Calculated properties

LDA against the same structure predicts that ThSi2-type barium digermanide in I41/amd (compare: structure) has a ΔE (LDA) relative to the lower-lying structure reported for this attempt of -6 meV per atom.
LDA against the same structure predicts that C15 ScIr2 (compare: structure) has a ΔE (LDA) relative to the lower-lying structure reported for this attempt of 41 meV per atom.
LDA against the same structure predicts that tricalcium tungstate in P21/c (compare: structure) has a ΔE (LDA) relative to the lower-lying structure reported for this attempt of 6 meV per atom.
LDA against the same structure gives Na2S in P-62m (compare: structure) a ΔE (LDA) relative to the lower-lying structure reported for this attempt of 32 meV per atom.
LDA against the same structure gives K2ZnF4 in Fd-3m (compare: structure) a ΔE (LDA) relative to the lower-lying structure reported for this attempt of 118 meV per atom.
LDA against the same structure gives lithium metagermanate in Cmc21 (compare: structure) a ΔE (LDA) relative to the lower-lying structure reported for this attempt of 46 meV per atom.
LDA against the same structure predicts that Sr(OH)2·H2O in Pm (compare: structure) has a ΔE (LDA) relative to the lower-lying structure reported for this attempt of 30 meV per atom.
LDA against the same structure predicts that Pd2Ga in I4/mmm (compare: structure) has a ΔE (LDA) relative to the lower-lying structure reported for this attempt of 76 meV per atom.
LDA against the same structure predicts that Tb3ScS6 in R3 (compare: structure) has a ΔE (LDA) relative to the lower-lying structure reported for this attempt of 111 meV per atom.
LDA against the same structure predicts that BaMg2Sb2 in I4/mmm (compare: structure) has a ΔE (LDA) relative to the lower-lying structure reported for this attempt of 33 meV per atom.
LDA against the same structure predicts that ZnTiN2 in P3m1 (compare: structure) has a ΔE (LDA) relative to the lower-lying structure reported for this attempt of -1 meV per atom.
LDA against the same structure gives Heusler LuPt2In (compare: structure) a ΔE (LDA) relative to the lower-lying structure reported for this attempt of 25 meV per atom.
LDA against the same structure gives cubic boron nitride (compare: structure) a ΔE (LDA) relative to the lower-lying structure reported for this attempt of -61 meV per atom.